Q: What does optB88-vdW//r²SCAN+rVV10 give for the reaction [C8H18O3P]* + Ru(tmm)(CO)3 → [C8H18O3P]Ru(tmm)(CO)2* + CO (Ru(tmm)(CO)3 = tricarbonyl(trimethylenemethane)ruthenium) at a full inhibitor layer of octylphosphonic acid (bound by OctPO3H2 → PC8H18O3* + ½ H2; 5.4 per nm²), less one molecule per cell, on clean Cu(111) surface (cell footprint 1.48 nm²) (remark: not checked against measurements; from a constrained structure, not a true saddle; its electronic state is in doubt; the reference layer relaxed to a lower form)?
A: The ΔE$_{TS}$ (vs. separated reactants) is 3.63 eV and the barrier height measured from the adsorbed state is 4.15 eV.